DFT results

Within optB88-vdW//rev-vdW-DF2, surface Cl-transfer reaction Al(N(CH3)2)2* + ZrCl4* → Al(N(CH3)2)2Cl* + ZrCl3* on ZrAl3(110) (D023 structure, Al-terminated) (remark: the same calculation in rev-vdW-DF2 missed its lab check) is found to have an activation barrier from reactants adsorbed at infinite separation of 0.67 eV.

Within rev-vdW-DF2, the reaction HfCp2(NH)Cl* + H* → HfCp2(NH)* + HCl* on Hf/N-terminated HfN(100) (remark: this method missed its lab check; the barrier may be far too high, as the path may not begin at the reactant's lowest pose; the path's real top is probably higher; probably too high; only an estimate, as no saddle converged; a reactant or product has no intact minimum) is found to have an activation barrier from reactants adsorbed at infinite separation of 3.54 eV.

the reaction TaH(NH2)Cp2* + H* → Ta(NH2)Cp2* + H2* on N-terminated ε-TaN(10-11) was studied in optB88-vdW//rev-vdW-DF2 (remark: the same calculation in rev-vdW-DF2 missed its lab check; an adsorbate's ring lies on the surface, and has nearly left its metal; the path's real top is probably higher; only an estimate, as no saddle converged; a reactant or product has no intact minimum), where its activation barrier from reactants adsorbed at infinite separation equals 1.48 eV.

Within rev-vdW-DF2, the reaction H2* + Cl* → HCl* + H* on Al-terminated RuAl(100) precovered with 5.6 Cl per nm² (surface cell area 1.07 nm²) (remark: this method missed its lab check on clean surfaces' barriers; the search may have missed a lower arrangement of the layer) is found to have an activation barrier from reactants adsorbed at infinite separation of 1.10 eV.